Computed values

a 4-layer stack of MoSi2N4 in AbBcBbA BcCaCcB AbBcBbA BcCaCcB stacking, sites lettered from the bottom, anions in capitals / rev-vdW-DF2 (remark: not checked against measurements) / spacing between the facing atomic planes of layers 1 and 2 (from the bottom) 2.992 Å / spacing between the facing atomic planes of layers 2 and 3 (from the bottom) 2.990 Å / spacing between the facing atomic planes of layers 3 and 4 (from the bottom) 2.992 Å
amorphous HfO2 with 6.7 OH per nm², bis(ethylcyclopentadienyl)ruthenium adsorbed on a full inhibitor layer of aniline (bound by aniline + OH* → C6H6N* + H2O; 4.2 per nm²), less one molecule per cell,, 1.19 nm² cell / ωB97M-V//r2SCAN+rVV10 (remark: not checked against measurements; one patch of a glass that a learned potential made) / molecular adsorption energy (negative if bound) -0.94 eV
clean Ru(0001), tetrakis(dimethylamido)hafnium adsorbed on a full inhibitor layer of trichloro(propyl)silane (bound by Si(nPr)Cl3 → SiC3H7Cl* + 2 Cl*; 1.3 per nm²), supercell area 1.57 nm², p_gas = 10 Pa / transition-state theory on r2SCAN+rVV10 (remark: not checked against measurements; the inhibitors move aside, over an unknown barrier; with estimated vibrations) / log10 of the equilibrium fractional coverage by the intact molecule, ignoring reactions (250 °C) -1.1
RhIn3 in P42/mnm, r2SCAN structure / LAK / product ρλ of resistivity and mean free path (constant mean free path, along a) 47.2 ×10⁻¹⁶ Ω m² / product ρλ of resistivity and mean free path (constant mean free path, along c) 32.7 ×10⁻¹⁶ Ω m² / product ρλ of resistivity and mean free path (constant mean free path, from the conductivity's mean over directions) 41.1 ×10⁻¹⁶ Ω m²
InGaZnO4 in P2/m, monoclinic, In monovacancy, Ga and Zn ordered in rows, charge -2, spin 1/2, on the In site with 6 O at a mean 2.19 Å, about Cs symmetry, nucleus: O with 1 Zn at 2.02 Å and 2 In at 2.23 Å, with the most spin / DD-PBE0 on HSE06 geometries / isotropic ¹⁷O hyperfine coupling a -50.4 MHz / axial ¹⁷O hyperfine coupling b (A∥ = a + 2b) -133 MHz / quadrupole coupling eQVzz/h of ¹⁷O -14.6 MHz / net spin on the atom (in its Voronoi cell) 0.925 electrons
gaseous InH2(NEt2), name: (diethylamido)dihydridoindium / PBE0-D3(BJ)//ωB97X-D3(BJ) (remark: not checked against measurements) / vertical ionization energy 7.59 eV / adiabatic ionization energy 6.99 eV / adiabatic electron affinity 0.49 eV / anion vertical detachment energy 1.18 eV
gas-phase ion-pair formation e⁻ + SnMe(OMe)2 → SnMe(OMe)⁻ + OCH3⁺ (rearranged) + e⁻ / PBE0-D3(BJ)//ωB97X-D3(BJ) (remark: not checked against measurements) / thermochemical threshold energy at 0 K 8.38 eV
Cl-terminated Si(100)-(2×1) (one Cl per dimer atom), surface Si atom (bonded to 3 Si, and to Cl of the adsorbate; 3.1 Å below the adsorbate-free surface's top heavy atom) beside reacted ClF3 (split into Cl (on Si) and 3 × F (on Si)), areal coverage of 0.85 per square nanometer / r2SCAN+rVV10 (remark: other products may be lower) / shortest bond length Si-Si 2.34 Å / longest bond length Si-Si 2.42 Å / bond length Si-Cl (to the adsorbate) 2.09 Å
wet-etch reaction in which liquid water breaks the Si-Si bond of silicon modeled as a Si(SiH3)2(OH)-SiH3 cluster, +2 explicit H2O, pure H2O, associative, not the lowest path found / DLPNO-CCSD(T)/CBS//B3LYP-D4 plus ωB97M-V/SMD solvation (remark: this method missed its lab check) / Gibbs energy barrier at 25 °C (largest rise from the reactants or any minimum reached first) 136.3 kJ/mol
GeSi3 in P-4m2, interstitial P, an ordered alloy / r2SCAN with HSE06 band edges (remark: a lower state may be missing; this method missed its lab check) / highest stable charge 1 e / lowest stable charge -1 e
the reaction CH3CN* → CH2CN* + H* on Cu(111) / harmonic transition-state theory on rev-vdW-DF2 (remark: this method missed its lab check on barriers) / log10 of the forward rate constant in s⁻¹ (200 °C) 0.6 / log10 of the forward rate constant in s⁻¹ (300 °C) 2.6 / log10 of the forward rate constant in s⁻¹ (400 °C) 4.1 / log10 of the backward rate constant in s⁻¹ (300 °C, per site at unit coverages) 7.5 / log10 of the reaction probability per collision from the gas (300 °C) -8.6
Zr2P in Cmmm, orthorhombic / RPBE//rev-vdW-DF2 (remark: not checked against measurements) / harmonic enthalpy of formation at 298 K (from solid Zr and black phosphorus) -1.088 eV/atom